Task: estimate the r2SCAN result for Zr₄NiCo in I422.
Answer: computed band-gap energy 0.0 eV

Q: What does r2SCAN give for Hf₂Ti₂In₂AlGa in Pmm2 ((2+2) SL)?
A: The ΔEf is -0.4 eV/atom.

Task: estimate the PET-OMAD-S (machine-learned potential) result for Au₂Ga in I4/mmm (remark: doubtful: it relaxed to a cell whose proportions differ from the given one's by over 8%).
Answer: elastic tensor component C11 108.6 GPa, elastic tensor component C12 102.7 GPa, elastic tensor component C13 126.4 GPa, elastic tensor component C33 208.6 GPa, elastic tensor component C44 -8.62 GPa and frequency of the highest optical mode at Γ in the computed cell 150.1 1/cm

Q: What does optB88-vdW give for V₂Cu₂AlIn in P4mm ((1+1) SL)?
A: The near-Fermi-level density of states (DOS, window half-width ≈ 0.4 eV) is 0.589 states/eV per atom.

Q: What does BLYP give for LaCuAuGaGe in P4̄m2 ((2+2) SL) (remark: doubtful: it includes the strain energy of another functional's geometry)?
A: The ΔEf is -0.4 eV/atom.

Task: estimate the HISS result for Hf₂TiN in Cmmm.
Answer: cell volume per atom 16 A^3/atom

Q: What does PBEsol give for PdCuTe₄ in P2/m?
A: The cell volume per atom is 23 A^3/atom.

Task: estimate the r2SCAN+rVV10 result for Ta4ReWMnCr in Pm (2 + 2 superlattice).
Answer: near-Fermi-level density of states (DOS, window half-width ≈ 0.4 eV) 0.563 states/eV per atom

Task: estimate the PET-OMat-S (machine-learned potential) result for La₂Co₂Si₃Ge₃ in Pmn2₁ ((2+2) SL).
Answer: Hill shear modulus 57.86 GPa, VRH-averaged elastic modulus E 145.8 GPa, Voigt-Reuss-Hill Poisson ratio ν_VRH 0.260, polycrystalline longitudinal sound velocity 5.249 km s⁻¹, transverse wave speed cT in a polycrystalline solid 2.990 km s⁻¹ and ΘD (elastic) 378.2 K

Q: What does r2SCAN give for VMoNi₄ in Pmmm ((1+1) SL)?
A: The near-Fermi-level density of states (DOS, window half-width ≈ 0.4 eV) is 0.756 states/eV per atom, the Hill shear modulus is 97.31 GPa, the VRH-averaged elastic modulus E is 257.7 GPa, the Voigt-Reuss-Hill Poisson ratio ν_VRH is 0.324, the polycrystalline longitudinal sound velocity is 6.403 km s⁻¹ and the transverse wave speed cT in a polycrystalline solid is 3.266 km s⁻¹.

Q: What does PET-OMat-S (machine-learned potential) give for CaUSi4 in Pmma (2 + 2 superlattice) (remark: not the ground state)?
A: The B0 is 83 GPa.

Q: What does MACE-MPA-0 (machine-learned potential) give for BaSrCaIn₂Sb₄ in Cm ((1+1) SL)?
A: The cell volume per atom is 34 A^3/atom.